| Formula | Case | Method | Remark | Isotropic on-site force constant of Cr [eV/Å²] |
|---|---|---|---|---|
| zinc-blende Ge0.5Si0.5 | Cr-on-Si substitution, ordered model, neutral, 2 unpaired electrons | HSE06 | from a small supercell, whose images affect the defect strongly | 9.6 |